| Compound | Case | Method | Remark | Energy of the heaped or upright form less the flat-lying form [eV] |
|---|---|---|---|---|
| Co_4 on O-terminated TiN(111), O filling every site of the next N layer | unreacted with the surface | RPBE | the same calculation in r2SCAN+rVV10 missed its lab check; an idealized termination | -0.06 |
| cluster of 6 Ru atoms on the clean β-Mo2N(001) surface | unreacted with the surface | r²SCAN+rVV10 | this method missed its lab check; a larger cell may hold a lower, longer shape; the slab's magnetism may be an artefact; the flat form isn't level | -0.28 |
| Rh_6 cluster on α-cristobalite SiO2(101) (2.4 OSiMe3/nm², 2.4 OH/nm²) | unreacted with the surface | HSE06+D3(BJ)//r²SCAN+rVV10 | the same calculation in r2SCAN+rVV10 missed its lab check; may include a change of the surface itself; an atom lies within the surface; the flat form isn't level | -2.46 |
| W_5 on single-layer WS2 | unreacted with the surface | PBEsol | the same calculation in r2SCAN+rVV10 missed its lab check; rests on an intact structure that is metastable against reacting with the surface | -2.56 |